Simulation summary

Task: estimate the r2SCAN+rVV10 result for SrAu2S2 (I41/amd).
Answer: bulk modulus B_0 46 GPa

Task: estimate the r2SCAN+rVV10 result for BaScSb (I4/mmm).
Answer: Ba 5p electron count per atom (filled states) 6.0, occupied Ba 5p band center relative to the Fermi level -14.36 eV, Sc 3d electron count per atom (filled states) 1.8, occupied Sc 3d band center relative to the Fermi level -1.44 eV, Sb 5s electron count per atom (filled states) 1.7 and occupied Sb 5s band center relative to the Fermi level -9.56 eV